Calculated properties

According to r2SCAN on HSE06 geometries, a Mn–In defect pair (Mn_Ga–In_Ga) in wurtzite GaN (charge +2, spin 1, about C1 symmetry, nucleus: Ga with 4 N at 1.92 to 2.04 Å, 3.19 Å from the atom with the most spin) (remark: the isotropic part lacks core polarization; in a test radical the isotropic part was over 25% off the all-electron value) has a ⁶⁹Ga isotropic hyperfine coupling of 27.6 MHz and a Ga-69 dipolar hyperfine constant A_dip (A∥ = A_iso + 2A_dip) of 2.03 MHz.